[PET-OMat-S (machine-learned potential)] Ni₈TiZrAs₄ [Cmmm]: transverse speed of sound in a polycrystal = 2.710 km/s, elastic Debye temperature = 383.9 K
[HSE06@PBE] magnesium metasilicate [C2/m], (100) surface, 18.5 Å slab: theoretical smallest direct gap = 6.578 eV [expt.: bulk MgSiO3 (enstatite, Pbca): band gap = 8.8 eV (300 K, normal-incidence specular reflectance)]
[HSE06@PBE] SnGeS₂ [Pmc2₁], nanosheet, layer count 3 (remark: doubtful): electron affinity = 2.99 eV
[rev-vdW-DF2] epsilon-iron monosilicide (remark: doubtful: it includes the strain energy of another functional's geometry): energy of formation = -0.53 eV per atom [expt.: formation enthalpy = -78.5 kJ/mol (298 K)]